Task: estimate the SCAN result for KAlSeS (No. 5) (remark: doubtful: it includes the strain energy of another functional's geometry).
Answer: energy of mixing from KAlS2 and KAlSe2 in the C2/c structure 4.227 meV/atom